Computed values

DFT-PBEsol predicts that Sr2PbO2S2 [C2/m] has an atomic volume of 21 Å³ per atom.
vdW-DF-cx predicts that Zn$_2$CdS$_2$Se [R3m] has a ΔE$_f$ of -0.7 eV per atom.
DFT-PBEsol predicts that CuBa$_2$Br$_6$ [I4/mmm] has an atomic volume of 29 Å³ per atom.
DFT-HSE06 predicts that SrSbO$_3$ [C2/m] has a theoretical energy gap of 1.9 eV.
SevenNet-l3i5 (machine-learned potential) gives Cu$_2$RhTa [Pmmn] a G$_{Hill}$ of 55.34 GPa, a polycrystalline Young's modulus (Hill) of 151.0 GPa, a Poisson's ratio (Voigt–Reuss–Hill average) of 0.364, an isotropic aggregate V$_P$ of 4.587 km/s, a transverse acoustic velocity v$_T$ in polycrystalline form of 2.118 km/s and a Debye temperature Θ$_D$ from the average sound velocity of 296.0 K.
DFT-r2SCAN gives Zn$_2$Ir$_2$La [I4/mmm] (+5.4% shear strain between [100] and [001]) an average nearest-neighbor distance of 2.590 Å, a shortest Ir–X distance (X in the first shell) of 2.475 Å and a first-shell Ir bond distance (max.) of 2.504 Å.
SevenNet-l3i5 (machine-learned potential) gives Zn$_4$Pd$_4$MgLi$_3$ [Cm] (remark: without LO-TO splitting) a highest Γ-point phonon frequency of 398 cm⁻¹.
DFT-r2SCAN gives Pt$_4$MoV [Pmmm] a cell length a of 2.743 Å, a lattice parameter b of 3.895 Å, a c of 8.318 Å, a crystallographic density D$_x$ of 17.32 g cm⁻³ and an average nearest-neighbor distance of 2.714 Å.
DFT-PBEsol gives Ni$_5$Pd$_3$ [Cmmm] a crystallographic density D$_x$ of 10.53 g cm⁻³, an average nearest-neighbor distance of 2.536 Å, a cell length a of 7.174 Å, a lattice parameter b of 7.359 Å, a c of 3.661 Å and an average distance from the Pd site to its 12 nearest neighbors of 2.583 Å.
MS-PBEl gives SmKSe$_2$ [R$\bar{3}$m] (on the lattice of KSmTe2) a net spin moment of 1.2 μB/atom.
PET-OMat-S (machine-learned potential) gives Ag$_3$La$_3$Si$_2$Ge [P$\bar{6}$2m] (on the lattice of Gd3Ag3Si2Ge) a bulk modulus B$_0$ of 102 GPa.
DFT-PBEsol gives Y$_3$Li$_2$SrS$_6$ [C2/m] an atomic volume of 21 Å³ per atom.
non-SCC DFTB (tight binding) predicts that alpha-cristobalite SiO2 [P41212] has an energy relative to the Fd$\bar{3}$m phase of -27.00 meV/atom.
EAM (force field) gives Ni$_3$PtFe$_2$ [R$\bar{3}$m] an atomic volume of 11 Å³ per atom.
rVV10 gives C22H12Se2 [P1] an atomic volume of 11 Å³ per atom.
DFT-HSE06 gives IrCo$_5$Ti$_6$ [Immm] (+2% uniaxial strain along [010], other dimensions held) a net spin moment of 0.5 μB/atom.